Simulation summary

formula	symmetry	case	method	remark	surface energy [J/m²]
trigonal AgScSe2	P-3m1	(10-10) slab, 16.7 Å thin film	DFT-PBEsol	-	0.59
orthorhombic Y2CaSe4	Imma	(110) slab, 5.8 Å thin film	DFT-PBEsol	-	0.43
monoclinic CoZrHfSi2	C2/m	(010) slab, 7.7 Å thin film	DFT-PBEsol	-	2.69
tetragonal SnPb4SSe4	I4/m	(100) slab, 9.5 Å thin film	DFT (LDA)	doubtful: it includes the strain energy of another functional's geometry	0.42